First-principles data

Boltzmann equation in the hybrid HSE06 gives MgCd2Te3 in Cc a κ_L,max/κ_L,min at room temperature (HSE06, BTE) of 1.12, a smallest eigenvalue of κ_lat (HSE06, phonon BTE, T = 300 K) of 4.36 W m⁻¹ K⁻¹, an average fractional linewidth Γ/ω at room temperature from the HSE06 phonon BTE of 1.40 % and a κ_l,avg (HSE06, T = 300 K) of 4.62 W m⁻¹ K⁻¹.

Boltzmann equation in the hybrid HSE06 gives NaCl-type barium monotelluride a κ_L,max/κ_L,min at room temperature (HSE06, BTE) of 1.00, a smallest eigenvalue of κ_lat (HSE06, phonon BTE, T = 300 K) of 7.38 W m⁻¹ K⁻¹, a HSE06 average phonon linewidth-to-frequency ratio at room temperature of 1.1 % and an average lattice thermal conductivity at room temperature from the Boltzmann transport equation (HSE06) of 7.38 W m⁻¹ K⁻¹.

Boltzmann equation in the hybrid HSE06 predicts that Hg4SeS3 in R3m, no. 160 (remark: without scattering by electrons; metallic, and in good metals electrons carry most of the heat; the lattice part leaves out scattering by electrons, so may be too high) has a κ_L,max/κ_L,min at room temperature (HSE06, BTE) of 1.09, a smallest eigenvalue of κ_lat (HSE06, phonon BTE, T = 300 K) of 1.22 W m⁻¹ K⁻¹ and an average lattice thermal conductivity at room temperature from the Boltzmann transport equation (HSE06) of 1.26 W m⁻¹ K⁻¹.

Boltzmann equation in the hybrid HSE06 predicts that YCu2O4 in C2/c (remark: without scattering by spins) has a κ_L,max/κ_L,min at room temperature (HSE06, BTE) of 1.17, a smallest eigenvalue of κ_lat (HSE06, phonon BTE, T = 300 K) of 15.12 W m⁻¹ K⁻¹ and a κ_l,avg (HSE06, T = 300 K) of 16.83 W m⁻¹ K⁻¹.

Boltzmann equation in the hybrid HSE06 gives Mo2O3 in R-3c (remark: without scattering by electrons) a κ_L,max/κ_L,min at room temperature (HSE06, BTE) of 1.39, a smallest eigenvalue of κ_lat (HSE06, phonon BTE, T = 300 K) of 42.75 W m⁻¹ K⁻¹ and a κ_l,avg (HSE06, T = 300 K) of 48.27 W m⁻¹ K⁻¹.

Boltzmann equation in the hybrid HSE06 gives Sr2Mn2O5 in Pbam, no. 55 (remark: without scattering by spins) a κ_L,max/κ_L,min at room temperature (HSE06, BTE) of 1.55, a smallest eigenvalue of κ_lat (HSE06, phonon BTE, T = 300 K) of 4.04 W m⁻¹ K⁻¹ and a κ_l,avg (HSE06, T = 300 K) of 4.88 W m⁻¹ K⁻¹.

Boltzmann equation in the hybrid HSE06 gives double perovskite Ba2MnMoO6 in Fm-3m (remark: without scattering by spins) a κ_L,max/κ_L,min at room temperature (HSE06, BTE) of 1.00, a smallest eigenvalue of κ_lat (HSE06, phonon BTE, T = 300 K) of 3.22 W m⁻¹ K⁻¹ and an average lattice thermal conductivity at room temperature from the Boltzmann transport equation (HSE06) of 3.22 W m⁻¹ K⁻¹.

Boltzmann equation in the hybrid HSE06 gives Mg2CdTe3 in Cc, no. 9 a κ_L,max/κ_L,min at room temperature (HSE06, BTE) of 1.15, a smallest eigenvalue of κ_lat (HSE06, phonon BTE, T = 300 K) of 5.03 W m⁻¹ K⁻¹, an average fractional linewidth Γ/ω at room temperature from the HSE06 phonon BTE of 1.07 % and a κ_l,avg (HSE06, T = 300 K) of 5.29 W m⁻¹ K⁻¹.